Task: estimate the r2SCAN result for TiCuAl₂ (space group No. 123).
Answer: resistivity from phonons at 300 K (in the basal plane) 12.69 μΩ cm, resistivity from phonons at 300 K (along c) 8.519 μΩ cm, electron-phonon coupling constant λ 0.193 and electrons' mean free path at 300 K 13.16 nm

Task: estimate the r2SCAN result for SrNiSnGe₂ (space group No. 107).
Answer: resistivity from phonons at 300 K (in the basal plane) 15.80 μΩ cm, resistivity from phonons at 300 K (along c) 26.95 μΩ cm, electron-phonon coupling constant λ 0.405 and electrons' mean free path at 300 K 8.564 nm